Calculations on an In atom (neighbours O at 2.03, 2.05, 2.07 and 2.12 Å; nearest metal In at 3.11 Å; 2.44 Å from the defect) at an O vacancy (charge +2; the missing O was bonded to 2 In and 1 Zn; nearest metals Zn at 2.1 Å, In at 2.4 Å, In at 2.8 Å, Zn at 3.1 Å and Zn at 3.1 Å) in a-In–Ga–Zn–O with cation ratio In:Ga:Zn = 2:1:3 with HSE06 on r²SCAN geometries (remark: such values missed their lab check, which had only other elements; a learned potential made the glass; includes a lasting rearrangement of the glass) yield a QCC C_Q for In-115 of -306 MHz and an asymmetry parameter η of the electric field gradient tensor of 0.39.